r²SCAN gives EuAgTeF (P4/nmm) an isotropic shear modulus μ (Hill approximation) of 23.61 GPa, an E_Hill of 61.85 GPa, a second-order elastic constant C11 of 95.01 GPa, a second-order elastic constant C12 of 33.23 GPa, a second-order elastic constant C13 of 42.65 GPa and a second-order elastic constant C33 of 65.18 GPa.